Q: What does PBEsol give for vanadium solute on a ruthenium site at an edge ⟨a⟩ dislocation on the basal plane of elemental ruthenium [P6_3/mmc] (Burgers vector 1/3⟨11-20⟩, line along ⟨1-100⟩, glide plane (0001), one defect per 9.3 Å of line)?
A: The V nearest-neighbour distance in bulk is 2.62 Å and the Lowdin charge of V, bulk is 0.35 e.

Task: estimate the PBEsol result for vanadium replacing tantalum at the pure screw (1/2)⟨111⟩ dislocation in elemental tantalum [Im-3m] (Burgers vector 1/2⟨111⟩, line along ⟨111⟩, one defect per 8.5 Å of line).
Answer: d_NN(V) at the dislocation core 2.69 Å, q_Löwdin(V) at the dislocation core 0.36 e, distance of the lowest-energy site from the dislocation core centre 2.9 Å and percentage excess in Voronoi volume at its preferred site in the pristine core 0.6 %